Calculated properties

single zirconium adatom at an A-type step, with its square microfacet, on Rh(111) | transition-state theory on PBEsol (remark: the same calculation in r2SCAN+rVV10 missed its lab check on barriers) | rate constant k(25 °C) per path for hops along the step's lower edge 680000 s⁻¹ | rate constant k(100 °C) per path for hops along the step's lower edge 1.4e+07 s⁻¹ | rate constant k(250 °C) per path for hops along the step's lower edge 4.7e+08 s⁻¹ | rate constant k(400 °C) per path for hops along the step's lower edge 3.3e+09 s⁻¹
a single In adatom at an A step (with a square microfacet) of Ag(111) | transition-state theory on RPBE with r2SCAN+rVV10's prefactor (remark: the same calculation in r2SCAN+rVV10 missed its lab check on barriers; only a scale, as the barrier is under 3 kT) | rate constant k(400 °C) per path for hops along the step's lower edge 1.6e+11 s⁻¹
single Ag adatom at a close-packed step of fcc Co(100) | transition-state theory on RPBE (remark: the same calculation in r2SCAN+rVV10 missed its lab check on barriers) | rate constant k(25 °C) per path for hops along the step's lower edge 1e+10 s⁻¹ | rate constant k(100 °C) per path for hops along the step's lower edge 2.9e+10 s⁻¹
single Al adatom at an Bi-substituted A-type step of Al(111), with every second edge atom replaced by Bi | transition-state theory on r2SCAN+rVV10 (remark: this method missed its lab check on barriers; the adatom is metastable, as it's lower once it enters or rearranges the surface; the added element's arrangement is assumed) | rate constant k(25 °C) per path for hops along the step's lower edge 5e+08 s⁻¹ | rate constant k(100 °C) per path for hops along the step's lower edge 3e+09 s⁻¹ | rate constant k(250 °C) per path for hops along the step's lower edge 2.3e+10 s⁻¹ | rate constant k(400 °C) per path for hops along the step's lower edge 7e+10 s⁻¹
single palladium adatom at an A-type step, with its square microfacet, on Zn(0001) | transition-state theory on PBEsol (remark: the same calculation in r2SCAN+rVV10 missed its lab check on barriers; the adatom is metastable, as it's lower once it enters or rearranges the surface; the prefactor is assumed, and may be tenfold off) | rate constant k(25 °C) per path for hops along the step's lower edge 1.5e+09 s⁻¹ | rate constant k(100 °C) per path for hops along the step's lower edge 1e+10 s⁻¹ | rate constant k(250 °C) per path for hops along the step's lower edge 9.5e+10 s⁻¹ | rate constant k(400 °C) per path for hops along the step's lower edge 3.5e+11 s⁻¹
single Au adatom at a triangular-microfacet step edge (B step) on the (0001) face of Zr | transition-state theory on r2SCAN+rVV10 with PBEsol's prefactor (remark: this method missed its lab check on barriers; the slab's magnetism may be an artefact) | rate constant k(25 °C) per path for hops along the step's lower edge 1.5e+06 s⁻¹ | rate constant k(100 °C) per path for hops along the step's lower edge 2.2e+07 s⁻¹ | rate constant k(250 °C) per path for hops along the step's lower edge 4.8e+08 s⁻¹ | rate constant k(400 °C) per path for hops along the step's lower edge 2.6e+09 s⁻¹
single zirconium adatom at an A-type step, with its square microfacet, on Cu(111) | transition-state theory on PBEsol with r2SCAN+rVV10's prefactor (remark: the same calculation in r2SCAN+rVV10 missed its lab check on barriers; the adatom is metastable, as it's lower once it enters or rearranges the surface) | rate constant k(25 °C) per path for hops along the step's lower edge 7.1e+08 s⁻¹ | rate constant k(100 °C) per path for hops along the step's lower edge 3.6e+09 s⁻¹ | rate constant k(250 °C) per path for hops along the step's lower edge 2.3e+10 s⁻¹ | rate constant k(400 °C) per path for hops along the step's lower edge 6.4e+10 s⁻¹
isolated Al adatom at a close-packed step edge of Nb(110) | transition-state theory on PBEsol (remark: the same calculation in r2SCAN+rVV10 missed its lab check on barriers) | rate constant k(25 °C) per path for hops along the step's lower edge 750000 s⁻¹ | rate constant k(100 °C) per path for hops along the step's lower edge 1.7e+07 s⁻¹ | rate constant k(250 °C) per path for hops along the step's lower edge 6.1e+08 s⁻¹ | rate constant k(400 °C) per path for hops along the step's lower edge 4.4e+09 s⁻¹
single hafnium adatom at an A-type step, with its square microfacet, on Ru(0001) | transition-state theory on r2SCAN+rVV10 with PBEsol's prefactor (remark: this method missed its lab check on barriers; the slab's magnetism may be an artefact) | rate constant k(25 °C) per path for hops along the step's lower edge 32 s⁻¹ | rate constant k(100 °C) per path for hops along the step's lower edge 4900 s⁻¹ | rate constant k(250 °C) per path for hops along the step's lower edge 1.5e+06 s⁻¹ | rate constant k(400 °C) per path for hops along the step's lower edge 3.5e+07 s⁻¹